Computed values

Task: estimate the PBEsol+D3 result for trigonal Mg6SSeTe4 (P3m1).
Answer: hole mass (harmonic mean over directions) 0.550 m_e

Task: estimate the LAK result for R-Nb2O5 (C2/m) (+1% equibiaxial strain in (010)).
Answer: hole mass (harmonic mean over directions) 1.972 m_e